{"compound": "Zr4Ag", "space_group": "I4/mmm", "method": "DFT (r2SCAN)", "G-modulus [GPa]": 41, "Young's modulus E [GPa]": 108}
{"compound": "CuScSe2", "space_group": "C2/m", "method": "DFT (r2SCAN)", "G-modulus [GPa]": 34, "Young's modulus E [GPa]": 86}
{"compound": "ordered Ba3Sb0.5P1.5", "space_group": "I-42d", "method": "r2SCAN+rVV10", "G-modulus [GPa]": 16, "Young's modulus E [GPa]": 40}
{"compound": "Ti8W7", "space_group": "P42/mnm", "method": "DFT (r2SCAN)", "G-modulus [GPa]": 67, "Young's modulus E [GPa]": 182}
{"compound": "NaBeSb", "space_group": "P6_3/mmc", "method": "DFT (r2SCAN)", "G-modulus [GPa]": 27, "Young's modulus E [GPa]": 65}
{"compound": "AlHf4N3", "space_group": "P6_3/mmc", "method": "DFT (r2SCAN)", "G-modulus [GPa]": 135, "Young's modulus E [GPa]": 333}
{"compound": "δ-tungsten mononitride", "space_group": "P-6m2", "method": "DFT (r2SCAN)", "G-modulus [GPa]": 175, "Young's modulus E [GPa]": 459, "experimental value": "WN (phase not stated): Young's modulus = 390 GPa (single crystal)"}
{"compound": "Li3Tl", "space_group": "Fm-3m", "method": "DFT (r2SCAN)", "G-modulus [GPa]": 15, "Young's modulus E [GPa]": 37}
{"compound": "Ti6N5", "space_group": "C2/m", "method": "DFT (r2SCAN)", "G-modulus [GPa]": 161, "Young's modulus E [GPa]": 397}
{"compound": "MgGa2SnN4", "space_group": "I-42m", "method": "r2SCAN+rVV10", "G-modulus [GPa]": 83, "Young's modulus E [GPa]": 214}
{"compound": "1T'-tantalum(IV) telluride", "space_group": "C2/m", "method": "r2SCAN+rVV10", "G-modulus [GPa]": 26, "Young's modulus E [GPa]": 65}
{"compound": "L10 titanium monoaluminide", "method": "DFT (r2SCAN)", "G-modulus [GPa]": 77, "Young's modulus E [GPa]": 189, "experimental value": "TiAl (L1_0, P4/mmm): Young's modulus = 173 GPa (298 K); TiAl (γ, P4/mmm): shear modulus = 70.1 GPa"}